Computed values

compound & case & method & remark & binding energy (positive if bound) relative to 2 separate atoms of interstitial H 3.2 Å into the amorphous SiO2 (Fermi level at mid-gap of monoclinic HfO2) [eV] \\
\hline
complex of one oxygen vacancy and 2 hydrogen atoms near the m-HfO2(001)/a-SiO2 interface & 2.0 Å from interface 1 on the amorphous SiO2 side & r2SCAN & one site in one model; not checked against measurements & -1.00 \\